AuCoS2 (space group P2/c)
functional: r²SCAN+rVV10+SOC
calculated gap between filled and empty levels: 0.094 eV

germanium-III (100) surface, film thickness: 14.8 Å, termination: H
functional: DFT-PBEsol
surface energy relative to the bulk and H2 molecules: 0.503 J/m²

strontium thioaluminate (space group Cccm), neutral S vacancy (site 2 of 2), 28-atom simulation cell, with respect to the elemental phases
functional: DFT-PBEsol
defect formation energy: 3.58 eV

sodium hydrosulfide (space group R3m), S-site Te, on 1 of 12 sublattice sites
functional: mBEEF
remark: doubtful: it includes the strain energy of another functional's geometry
substitution energy: 1.27 eV